DFT results

ωB97M-V/C-PCM//B3LYP-D4 with no outer waters run on substitution of C3H6NO2⁻ for H2O in aqueous [Al(H2O)6]³⁺ to form [Al(C3H7NO2)(OH)(H2O)4]²⁺, ligand, in any protonation state: β-alaninate (remark: the same calculation in ωB97M-V/SMD missed its lab check) finished: log10 of the binding constant at 25 °C = 33.1
r2SCAN+rVV10 run on bare Pt(111) slab, HfCl4 adsorbed on a full inhibitor layer of acetylacetone (enol) (bound by Hacac → C5H7O2* + ½ H2; 2.4 per nm²), less one molecule per cell,, in-plane cell area 1.67 nm² finished: shortest distance from the molecule's Cl to the surface's Pt = 2.43 Å, shortest distance from the molecule's Hf to the surface's Pt = 2.61 Å, height of the precursor's Hf above the undisturbed layer's top heavy atom = -1.0 Å, net Bader charge of the adsorbed molecule = -0.02 e
HSE06+D3(BJ) run on singly coordinated O bonded to one Al near the a-Al2O3/monolayer MoS2 interface, z = 0.3 Å into amorphous Al2O3, with z = 0 at interface 2 (remark: one site in one model; a metastable level; a nearby site is lower; a lower state of another sort isn't counted; includes a wider rearrangement of the stack; the carrier is trapped on other atoms nearby; not converged with the cell's size; this method missed its lab check) finished: transition level above valence band of monolayer MoS2 (0/-1) = 1.33 eV, transition level below conduction band of monolayer MoS2 (0/-1) = 0.79 eV, transition level above valence band of amorphous Al2O3 (0/-1) = 2.45 eV, transition level below conduction band of amorphous Al2O3 (0/-1) = 2.99 eV
PBE0-D3(BJ)//ωB97X-D3(BJ) run on the gas-phase dissociative electron attachment e⁻ + SO2(OH) → SO2⁻ + OH (remark: not checked against measurements) finished: thermochemical threshold energy at 0 K = 0.05 eV